Calculated properties

Q: What does r2SCAN+rVV10 give for GaCuP (space group Pmm2)?
A: The calculated density is 5.35 g/cm3, the E_compound − E_competing phases is 37 meV atom⁻¹, the crystal binding energy relative to isolated atoms is 3.88 eV atom⁻¹ and the density of states at the Fermi level is 0.11 per eV per atom.

Task: estimate the r2SCAN+rVV10 result for AlMoO₇P (space group R3).
Answer: calculated density 3.04 g/cm3, E_compound − E_competing phases 51 meV atom⁻¹ and crystal binding energy relative to isolated atoms 5.84 eV atom⁻¹